crystal  space group  case  functional  result
Mo₂V₇  C2/m  P = 6 GPa  MS0  mean density of states in a window of roughly ±0.2 eV centred on E_F 1.336 states/eV per atom
AlSe2  Pa-3  -  r²SCAN+D3(BJ)  E_form -0.59 eV per atom